Simulation summary

With harmonic transition-state theory on RPBE//rev-vdW-DF2, we obtain for the transfer of the cyclic ligand from Ni(cyclo[C(CHCH3)CHCHCHCH])* to the Al-terminated Ni2Al3(10-11) surface, leaving a bare Ni adatom (remark: the surface itself rearranges; a lower minimum than the products' lies just after the saddle) a log10 of the reverse rate constant in s⁻¹ at 300 °C, per site at unit coverages of 5.5.
With harmonic transition-state theory on rev-vdW-DF2, we obtain for the H-abstraction step of adsorbed Mo((CH3)3CN)2(N(CH3)2)2 on Mo(110) at an B areal density of 24.0 nm⁻², yielding Mo((CH3)3CN)2(CH3NCH2)(N(CH3)2)* and H* (A = 1.75 nm²) (remark: this method missed its lab check on clean surfaces' barriers; the search may have missed a lower arrangement of the layer; the products may have a lower form, or attract) a log10 of the reverse rate constant in s⁻¹ at 300 °C, per site at unit coverages of 6.2.
Calculations on the surface reaction O3_ads → O2_ads + O_ads on single-crystal Ni(111) with harmonic transition-state theory on optB88-vdW//rev-vdW-DF2 (remark: the same calculation in rev-vdW-DF2 missed its lab check on barriers; it probably has a faster way to split; no saddle, as the path falls straight to the products; further bonds break past the saddle) yield a log10 of the reverse rate constant in s⁻¹ at 300 °C, per site at unit coverages of -8.7.
Calculations on the elementary step hfac* + H2O* → H(hfac)* + OH* over Rh(100) (Hhfac: hexafluoroacetylacetone (enol), hfac: hexafluoroacetylacetonate) with harmonic transition-state theory on optB88-vdW//rev-vdW-DF2 (remark: the same calculation in rev-vdW-DF2 missed its lab check on barriers) yield a log10 of the reverse rate constant in s⁻¹ at 300 °C, per site at unit coverages of 10.2.
With harmonic transition-state theory on RPBE//rev-vdW-DF2, we obtain for CH3OH* → CH3* + OH* on CO/Ru(10-15) (CO precoverage = 8.9 nm⁻²) (A = 1.35 nm²) (remark: the layer rearranges into a higher form than its reference, and a lower one may exist; the search may have missed a lower arrangement of the layer) a log10 of the reverse rate constant in s⁻¹ at 300 °C, per site at unit coverages of 0.3 and a log₁₀ of the reaction probability per gas-surface collision at 300 °C, without blocking by the layer of -20.2.
Calculations on the surface reaction CH3CH(CH3)CH3_ads → CH3C(CH3)CH3_ads + H_ads on RuAl(110), Al/Ru termination with harmonic transition-state theory on RPBE//rev-vdW-DF2 yield a log10 of the reverse rate constant in s⁻¹ at 300 °C, per site at unit coverages of 8.8 and a log10 of the probability of reaction per surface impingement from the gas at 300 °C of -14.2.
Calculations on the reaction Si3H8* → SiH3SiHSiH3* + H* on Co/Si-terminated CoSi(100) precovered with 8.5 Cl per nm² (1.17 nm² cell) with harmonic transition-state theory on optB88-vdW//rev-vdW-DF2 (remark: the same calculation in rev-vdW-DF2 missed its lab check on clean surfaces' barriers; the surface itself rearranges; the layer rearranges into a higher form than its reference, and a lower one may exist; the barrier may be too low, as DFT didn't follow the whole path) yield a log10 of the reverse rate constant in s⁻¹ at 300 °C, per site at unit coverages of 7.2 and a log₁₀ of the reaction probability per gas-surface collision at 300 °C, without blocking by the layer of -16.4.
Calculations on the Si3H8* → SiH3SiH2* + SiH3* step on Si-terminated tetragonal-phase WSi2(112) at a pre-coverage of 14.5 Si nm⁻² (A = 1.24 nm²) with harmonic transition-state theory on r2SCAN+rVV10//rev-vdW-DF2 (remark: the same calculation in rev-vdW-DF2 missed its lab check on clean surfaces' barriers; an adsorbed state may be short-lived; the surface itself rearranges; the layer rearranges into a lower form than its reference; the search may have missed a lower arrangement of the layer) yield a log10 of the reverse rate constant in s⁻¹ at 300 °C, per site at unit coverages of -10.4.
With harmonic transition-state theory on r2SCAN+rVV10//rev-vdW-DF2, we obtain for the surface reaction CHN(CH)CHCHN_ads → CHN(C)CHCHN_ads + H_ads on CoSi2(110), Co/Si termination (remark: the same calculation in rev-vdW-DF2 missed its lab check on barriers; the surface itself rearranges) a log10 of the reverse rate constant in s⁻¹ at 300 °C, per site at unit coverages of 5.9.
With harmonic transition-state theory on RPBE//rev-vdW-DF2, we obtain for N2O* → NO* + N* on EtCp-precovered Ir(111) (1.9 EtCp/nm²) (A = 1.61 nm²) (remark: the layer rearranges into a lower form than its reference) a log10 of the reverse rate constant in s⁻¹ at 300 °C, per site at unit coverages of 0.2.
With harmonic transition-state theory on RPBE//rev-vdW-DF2, we obtain for SiH(CH3)3* → SiH(CH3)2* + CH3* on Pt(111) (remark: it probably has a faster way to split) a log10 of the reverse rate constant in s⁻¹ at 300 °C, per site at unit coverages of -5.0 and a log10 of the probability of reaction per surface impingement from the gas at 300 °C of -17.8.
With harmonic transition-state theory on RPBE//rev-vdW-DF2, we obtain for the reaction Cu(P(CH3)3)(Cp)* + H* → Cu(P(CH3)3)* + CpH* on Al/Cu-terminated θ-CuAl2(101) (remark: only an estimate, as no saddle converged) a log10 of the reverse rate constant in s⁻¹ at 300 °C, per site at unit coverages of 5.5.
Calculations on the reaction SiH2I* → SiH2* + I* on Si-terminated ZrSi2(021) (axes c < a < b) with harmonic transition-state theory on r2SCAN+rVV10//rev-vdW-DF2 (remark: the same calculation in rev-vdW-DF2 missed its lab check on barriers) yield a log10 of the reverse rate constant in s⁻¹ at 300 °C, per site at unit coverages of 3.5.
With harmonic transition-state theory on r2SCAN+rVV10//rev-vdW-DF2, we obtain for the reaction [CH3][N]1[SiH2]2[N]([CH3])[C]12[CH3]* → cyclo[C(CH3)N(CH3)SiH2N(CH3)]* on Ni/Si-terminated NiSi(010) (axes b < a < c) (remark: the same calculation in rev-vdW-DF2 missed its lab check on barriers; further bonds break past the saddle) a 300 °C reverse rate constant, log10(k/s⁻¹) of 6.9.
With harmonic transition-state theory on rev-vdW-DF2, we obtain for dissociation of adsorbed Al(CH3CH(CH2)CH3)2(Cp) into Al(CH3CH(CH2)CH3)(Cp) and CH3CH(CH2)CH3, both adsorbed, on Al-terminated NiAl(100) (remark: this method missed its lab check on barriers; an adsorbate's ring lies on the surface, and has nearly left its metal) a log10 of the reverse rate constant in s⁻¹ at 300 °C, per site at unit coverages of 1.2.
Calculations on the reaction MoBr3* → MoBr2* + Br* on Si-terminated Mo3Si(110) precovered with 17.7 Si per nm² (1.35 nm² cell) with harmonic transition-state theory on r2SCAN+rVV10//rev-vdW-DF2 (remark: the same calculation in rev-vdW-DF2 missed its lab check on clean surfaces' barriers; the surface itself rearranges; the search may have missed a lower arrangement of the layer) yield a log10 of the reverse rate constant in s⁻¹ at 300 °C, per site at unit coverages of 9.2.